DFT results

Q: What does r2SCAN give for NbCr2N3 in P-6m2, no. 187?
A: The enthalpy of formation is -1.01 eV atom⁻¹.

In experiments on WLa2O6 (phase not stated), the formation enthalpy is -2807 kJ/mol.
Q: What does r2SCAN give for WLa2O6 in Ccce, no. 68?
A: The enthalpy of formation is -3.26 eV atom⁻¹.

Task: estimate the PBEsol result for Sc2MgAu in Fm-3m.
Answer: enthalpy of formation -0.42 eV atom⁻¹

Q: What does r²SCAN+rVV10 give for Nb2BN in Cmcm, no. 63?
A: The enthalpy of formation is -1.11 eV atom⁻¹.

Task: estimate the r2SCAN result for strontium magnesium fluoride in Cmc21, no. 36.
Answer: enthalpy of formation -4.02 eV atom⁻¹

Task: estimate the r²SCAN+D4 result for ZrHg2Cl5 in I4/m, no. 87.
Answer: enthalpy of formation -1.45 eV atom⁻¹

Q: What does r2SCAN give for RbKTeSe2 in Cmc21?
A: The enthalpy of formation is -0.98 eV atom⁻¹.

Q: What does r2SCAN give for SnB5O7F3 in Cmc21, no. 36?
A: The enthalpy of formation is -2.58 eV atom⁻¹.

Q: What does r²SCAN+rVV10 give for RuBa2H6 in Fm-3m, no. 225?
A: The enthalpy of formation is -0.68 eV atom⁻¹.

Task: estimate the PBEsol result for KLa2CuTeS3 in Cmcm.
Answer: enthalpy of formation -1.58 eV atom⁻¹

Experiment gives CaP2O6 (amorphous) a formation enthalpy of -587 kcal/mol (298 K).
Q: What does r2SCAN give for calcium metaphosphate in Pbca, no. 61 (no spin)?
A: The enthalpy of formation is -2.69 eV atom⁻¹.

Q: What does r2SCAN give for FrHBr2 in C2/m, no. 12?
A: The enthalpy of formation is -1.14 eV atom⁻¹.